According to transition-state theory with Eckart tunneling on CCSD(T)//ωB97X-D3(BJ), the gas-phase formation of W(PH2)Cl5 and HCl from WCl6 and PH3 by protonolysis (remark: the same calculation in ωB97M-V missed its lab check on rates; its basis overbinds saddles with such heavy atoms, so the barrier is probably too low) has a common logarithm of the high-pressure limiting rate coefficient in cm³ molecule⁻¹ s⁻¹ at 100 °C of -30.2, a common logarithm of the high-pressure limiting rate coefficient in cm³ molecule⁻¹ s⁻¹ at 200 °C of -26.6, a common logarithm of the high-pressure limiting rate coefficient in cm³ molecule⁻¹ s⁻¹ at 300 °C of -24.1 and a common logarithm of the high-pressure limiting rate coefficient in cm³ molecule⁻¹ s⁻¹ at 400 °C of -22.3.

At the transition-state theory with Eckart tunneling on r2SCAN-D4//ωB97X-D3(BJ) level, the formation of VO(SiCl3)Cl2 from VOCl3 and SiCl2 via gas-phase insertion (remark: the same calculation in ωB97M-V missed its lab check on rates; part of the path wasn't followed, so the barrier may be higher; overstated, as the saddle lies below the reactants; may be far slower at low pressure) shows a common logarithm of the high-pressure limiting rate coefficient in cm³ molecule⁻¹ s⁻¹ at 100 °C of -14.0, a common logarithm of the high-pressure limiting rate coefficient in cm³ molecule⁻¹ s⁻¹ at 200 °C of -14.1, a common logarithm of the high-pressure limiting rate coefficient in cm³ molecule⁻¹ s⁻¹ at 300 °C of -14.2 and a common logarithm of the high-pressure limiting rate coefficient in cm³ molecule⁻¹ s⁻¹ at 400 °C of -14.3.

At the transition-state theory with Eckart tunneling on PW6B95-D3(BJ)//ωB97X-D3(BJ) level, the gas-phase formation of ZrBrF3 and HF from ZrF4 and HBr by protonolysis (remark: the same calculation in ωB97M-V missed its lab check on rates) shows a common logarithm of the high-pressure limiting rate coefficient in cm³ molecule⁻¹ s⁻¹ at 100 °C of -15.9, a common logarithm of the high-pressure limiting rate coefficient in cm³ molecule⁻¹ s⁻¹ at 200 °C of -15.2, a common logarithm of the high-pressure limiting rate coefficient in cm³ molecule⁻¹ s⁻¹ at 300 °C of -14.7 and a common logarithm of the high-pressure limiting rate coefficient in cm³ molecule⁻¹ s⁻¹ at 400 °C of -14.4.

At the transition-state theory with Eckart tunneling on CCSD(T)//ωB97X-D3(BJ) level, the gas-phase formation of WF4I2 and HF from WF5I and HI by protonolysis (remark: the same calculation in ωB97M-V missed its lab check on rates; part of the path wasn't followed, so the barrier may be higher; its basis overbinds saddles with such heavy atoms, so the barrier is probably too low) shows a common logarithm of the high-pressure limiting rate coefficient in cm³ molecule⁻¹ s⁻¹ at 100 °C of -28.3, a common logarithm of the high-pressure limiting rate coefficient in cm³ molecule⁻¹ s⁻¹ at 200 °C of -25.2, a common logarithm of the high-pressure limiting rate coefficient in cm³ molecule⁻¹ s⁻¹ at 300 °C of -23.1 and a common logarithm of the high-pressure limiting rate coefficient in cm³ molecule⁻¹ s⁻¹ at 400 °C of -21.7.